IrLuSn (P6̄2m), r2SCAN structure by r2SCAN + Boltzmann transport with a constant relaxation time (remark: this method missed its lab check on Hall coefficients for a constant mean free path; a component's sign depends on the scattering that is assumed; so anisotropic that a polycrystal's value can lie far from the mean) => ordinary RH at 295 K (H ∥ a, low-field limit, negative if electron-like) 0.708 ×10⁻¹⁰ m³/C, normal Hall coefficient at 295 K in a weak magnetic field parallel to c (negative for n-type conduction) 16.3 ×10⁻¹⁰ m³/C, direction-averaged ordinary low-field Hall coefficient RH at 295 K (negative for electrons) 5.91 ×10⁻¹⁰ m³/C
the gas-phase oxidative addition Ni(PF3)3 + NH3 → NiH(NH2)(PF3)3 by PBE0-D3(BJ)//ωB97X-D3(BJ) (remark: the same calculation in ωB97M-V missed its lab check on activation energies) => ΔH‡ (298 K, triplet path, vs. separated reactants) 249.4 kJ mol⁻¹
gaseous Rh(O2CH)2, name: bis(formato)rhodium by ωB97M-V//ωB97X-D3(BJ) => negative-ion energy change on relaxing from the neutral's geometry -0.10 eV
complex formation equilibrium C₃H₄O₄ + [TiO(H₂O)₅]²⁺ ⇌ [TiO(C₃H₄O₄)(H₂O)₄]²⁺ + H₂O in aqueous medium, ligand, in any protonation state: malonate by ωB97M-V/SMD//B3LYP-D4 with 12 explicit outer waters plus a DLPNO-CCSD(T) correction found without them (remark: not checked against measurements, and ωB97M-V/SMD's mean absolute error on binding constants is 1.8 log units) => logarithm of the equilibrium constant (log_10 K) at 25 °C -0.8